Calculated properties

formula; space group; system; theory; remark; ³⁹K nuclear quadrupole coupling constant (NQCC), eQV_zz/h [MHz]
wurtzite GaN; P63mc; K on Ga's site, charge 0, spin 1, about Cs symmetry, nucleus: K with 5 N at 2.35 to 3.05 Å, part of the defect, 2.35 Å from the atom with the most spin; DD-PBE0 on HSE06 geometries; the sign means little, as η is near 1; 4.48
beta-Ga2O3; C2/m; potassium substituting for gallium, charge +1, spin 3/2, on the Ga site with 4 O at a mean 1.84 Å, about C1 symmetry, nucleus: K with 6 O at 2.22 to 3.22 Å, part of the defect, 2.22 Å from the atom with the most spin; PBEsol on HSE06 geometries; "a lower, rearranged state exists; the sign means little, as η is near 1"; -3.89